Calculated properties

r2SCAN+rVV10 predicts that tetragonal Ti2MoN3 (P4/mmm) has an electronic density of states near the Fermi level (within about 0.4 eV) of 0.689 states/eV per atom.

PBEsol predicts that neutral Zn_{Ni} (site 1 of 2) in hexagonal MnNi6Zn (P-6m2) (24-atom supercell) has an electronic density of states near the Fermi level (within about 0.4 eV) of 1.086 states/eV per atom, a DOS spin polarization near E_F of -7.29 %, a total magnetization of the cell of 15.22 Bohr magnetons and a largest atomic spin magnetic moment of 2.998 Bohr magnetons.

MS-B86bl gives orthorhombic ordered ScTe0.25Se0.75 (Pmmm) an electronic density of states near the Fermi level (within about 0.4 eV) of 0.623 states/eV per atom.

TM gives MgWSe4 (P2/c) an electronic density of states near the Fermi level (within about 0.4 eV) of 0.260 states/eV per atom.

HSE06+D3(BJ) predicts that Se_{S} in trigonal HfSnS2Te2 (P-3m1) (site fraction 1/8) has an electronic density of states near the Fermi level (within about 0.4 eV) of 0.136 states/eV per atom.

HSE06 gives Be substituting for Co in delafossite PdCoO2 (R-3m) (1 in 7) an electronic density of states near the Fermi level (within about 0.4 eV) of 0.070 states/eV per atom.

PBEsol+D3(BJ) predicts that rhombohedral CuGeAsTe (R3m) has an electronic density of states near the Fermi level (within about 0.4 eV) of 0.302 states/eV per atom.

LDA predicts that Ni_{Ge} in cubic Zr4Co7Ge6 (Im-3m) (site fraction 1/12) has an electronic density of states near the Fermi level (within about 0.4 eV) of 0.599 states/eV per atom.

HSE06 gives N_{C} (next to 2 Ge and 2 Sn) in monoclinic ordered Sn0.5Ge2.5C (Cm) (site fraction 1/8) an electronic density of states near the Fermi level (within about 0.4 eV) of 0.121 states/eV per atom.

HSE03 predicts that a neutral Rh-on-Al antisite (site 1 of 2) in RhNiAl2 (P4/mmm) (24-atom cell) (remark: doubtful: the average over energy may be far from the value at the Fermi level itself, and can even change the other way) has an electronic density of states near the Fermi level (within about 0.4 eV) of 0.386 states/eV per atom.

optPBE-vdW gives orthorhombic Nb4Cu3 (Cmmm) an electronic density of states near the Fermi level (within about 0.4 eV) of 0.916 states/eV per atom.

HSE12s gives triclinic NbW3Al2N6 (P1) an electronic density of states near the Fermi level (within about 0.4 eV) of 0.293 states/eV per atom.